DFT results

Compound & Symmetry & Case & Functional & Remark & Result & lab value \\
\hline
CsNa2P & R-3m & - & PET-OMat-S (machine-learned potential) & - & G$_{VRH}$ 8.16 GPa; Young's modulus (Voigt–Reuss–Hill average) 20.18 GPa; elastic stiffness constant C$_{11}$ 43.64 GPa; elastic stiffness constant C$_{12}$ 11.94 GPa; elastic stiffness constant C$_{13}$ 0.68 GPa; elastic stiffness constant C$_{33}$ 17.26 GPa & - \\
AlCCuFe$_2$ & P4/mmm, No. 123 & - & DFT (LDA) & - & K$_0$ 242 GPa & - \\
Ge$_2$NiPd & P4mm, No. 99 & - & revTPSS & doubtful: it includes the strain energy of another functional's geometry & formation enthalpy -0.4 eV per atom & - \\
Ca3FeRuO8 & R3m & - & DFT-PBEsol & doubtful & mean atomic volume 13 Å^3/atom & - \\
B$_6$Lu$_2$Mg & P6/mmm, No. 191 & P6/mmm order with 33% unlike pairs & DFT-r2SCAN & - & formation enthalpy -0.6 eV per atom & - \\
Co$_6$IrPt & P4/mmm, No. 123 & - & DFT-PBEsol & - & formation enthalpy 0.0 eV per atom & - \\
Ge$_2$H$_2$S$_3$ & R$\bar{3}$, No. 148 & +0.75% biaxial strain in the (0001) plane & r2SCAN+D3(BJ) & doubtful: two programs disagree under rev-vdW-DF2 & m$_h$* (harmonic average over directions) 6.972 m₀ & - \\
Al$_2$Ga$_6$S$_3$Se$_5$ & P3m1, No. 156 & at 1 GPa & r2SCAN+D3(BJ) & - & mean atomic volume 23 Å^3/atom & - \\
Bi$_2$LiNbO$_6$ & R3, No. 146 & R3 order with 40% unlike pairs & DFT-PBEsol & doubtful: a label or description may not fit the structure that was computed & theoretical band gap 2.3 eV & - \\
AmO$_2$ & I4$_1$/amd, No. 141 & - & SCAN+rVV10 & doubtful: it includes the strain energy of another functional's geometry & formation enthalpy -3.0 eV per atom & AmO2 (fluorite, Fm-3m): formation enthalpy = -932 kJ/mol, or -3.22 eV/atom \\
Y2NiZnO6 & R-3 & - & DD-RSH-CAM & - & theoretical minimum direct band gap 3.650 eV & - \\
CaCl$_6$Sn & R$\bar{3}$, No. 148 & on the lattice of CaTiCl6 & PET-OMat-S (machine-learned potential) & - & K$_0$ 22 GPa & - \\
As$_2$B$_5$N$_3$ & Cm, No. 8 & +1% biaxial strain in the (001) plane & MACE-MPA-0 (machine-learned potential) & doubtful: it relaxed to a cell whose proportions differ from the given one's by over 8% & mean atomic volume 9 Å^3/atom & - \\
AlBN$_2$ & P3m1, No. 156 & - & PET-OMat-S+D3(BJ) (machine-learned potential) & - & mean atomic volume 8 Å^3/atom & - \\
CoNi4 & I4/m & - & DFT-r2SCAN & - & magnetic moment 1.0 μB/atom & - \\
Ga$_4$V & Im$\bar{3}$m, No. 229 & on the lattice of MnGa4 & DFT-r2SCAN & - & D(E) averaged from about 0.4 eV below to about 0.4 eV above E$_F$ 0.580 states/eV per atom; near-E$_F$ spin polarization -12.91 %; largest single-site spin moment (m$_{max}$) 0.599 μB & - \\
Mn3Ta5 & P4/mmm & - & DFT-r2SCAN & - & calculated density 14.61 g/cm³; mean NN distance 2.650 Å; lattice constant a 3.081 Å; unit cell dimension c 12.80 Å; mean distance d$_{avg}$ of the 8 nearest atoms from the Mn site 2.652 Å & - \\
Mo3NbSe8 & P-6m2 & - & M06-SX & - & theoretical band gap 0.0 eV & - \\
C$_{29}$H$_{23}$OP & Cc, No. 9 & - & PET-OMAD-S+D3(BJ) (machine-learned potential) & doubtful: the cell isn't fully relaxed; without LO-TO splitting & ω$_{max}$(Γ) 3111 cm^-1 & - \\
Ge$_2$NbSi$_2$W & C2/m, No. 12 & +1.6% biaxial strain in the (001) plane, other dimensions held & DFT (LDA) & - & D(E) averaged from about 0.2 eV below to about 0.2 eV above E$_F$ 0.266 states/eV per atom; E(ε) − E(0) 10.61 meV per atom; half-trace of the in-plane stress tensor (compression negative) 7.109 GPa & - \\
Ru3Ir3Co & Cm & spins parallel & DFT-r2SCAN & - & magnetic moment 0.3 μB/atom & - \\
AuCs$_5$O$_2$S & P4/mmm, No. 123 & - & DFT-PBEsol & - & lowest optical phonon frequency at Γ (imaginary shown as negative) 16.75 cm^-1; one-third of the trace of the high-frequency dielectric tensor 3.640; threshold energy for strong absorption (10 per micrometer) 2.580 eV; reflectance R at λ = 589 nm 14.83 %; refractive index at a wavelength of 589 nm 2.251; optical extinction coefficient at a wavelength of 589 nm 0.060 & - \\
AsGa$_6$NP$_4$ & P3m1, No. 156 & at 10 GPa & optB88-vdW & - & theoretical band gap 0.0 eV & - \\
Cu$_2$HfTe$_3$ & P2$_1$/m, No. 11 & - & HSE12s & - & theoretical band gap 0.5 eV & - \\